Computed values

compound & symmetry & case & functional & result \\
\hline
magnesium nickel platinum sulfide (Mg4NiPtS8) & C2/m & - & PBEsol+DMFT & largest paramagnetic-state d-shell local moment at long times 0.157 μB; max. instantaneous d moment 1.135 μB; quasiparticle mass renormalisation 1.106 \\
Co4InSe8 & F-43m & neutral Co vacancy, 26-atom cell & PBEsol+DMFT & largest paramagnetic-state d-shell local moment at long times 0.130 μB; max. instantaneous d moment 1.385 μB \\
Fe-Pt-Pd-Cu compound FePtPdCu & I-4m2 & neutral V(Pd) defect, cell size N_atoms = 32 & PBEsol+DMFT & largest paramagnetic-state d-shell local moment at long times 2.941 μB; max. instantaneous d moment 3.065 μB \\
θ-Al2O3 & C2/m & Ni substituting for Al (4-fold site), 1 in 16 & PBEsol+DMFT & largest paramagnetic-state d-shell local moment at long times 2.678 μB; max. instantaneous d moment 2.726 μB \\
Fe-Ni-Al compound Fe2NiAl3 & P4/mmm & Cd(Al) defect (next to 6 Al and 8 Fe), 1 in every 12 substituted & PBEsol+DMFT & largest paramagnetic-state d-shell local moment at long times 0.556 μB; max. instantaneous d moment 1.728 μB \\
Co-Ni compound CoNi4 & I4/m & - & PBEsol+DMFT & largest paramagnetic-state d-shell local moment at long times 1.311 μB; max. instantaneous d moment 1.762 μB; quasiparticle mass renormalisation 2.728 \\
lithium scandium ruthenium oxide (LiScRu2O6) & Pmc21 & - & PBEsol+DMFT & largest paramagnetic-state d-shell local moment at long times 1.070 μB; max. instantaneous d moment 1.826 μB; quasiparticle mass renormalisation 2.232 \\
vanadyl molybdate (VMoO5) & P4/n & - & PBEsol+DMFT & largest paramagnetic-state d-shell local moment at long times 0.799 μB; max. instantaneous d moment 1.589 μB \\
Cr2Ag2SbS6 & C2/m & (010) slab, 16.1 Å slab & PBEsol+DMFT & largest paramagnetic-state d-shell local moment at long times 3.226 μB; max. instantaneous d moment 3.467 μB \\
Mo-Rh-Co compound Mo2Rh3Co3 & P-6m2 & - & PBEsol+DMFT & largest paramagnetic-state d-shell local moment at long times 0.419 μB; max. instantaneous d moment 1.798 μB \\
Ru-Ni compound RuNi5 & Amm2 & - & PBEsol+DMFT & largest paramagnetic-state d-shell local moment at long times 0.371 μB; max. instantaneous d moment 1.575 μB; quasiparticle mass renormalisation 1.966 \\
scandium niobium carbide (ScNbC2) & P63/mmc & (11-20) slab, 4.8 Å slab & PBEsol+DMFT & largest paramagnetic-state d-shell local moment at long times 0.154 μB; max. instantaneous d moment 1.687 μB; quasiparticle mass renormalisation 1.057 \\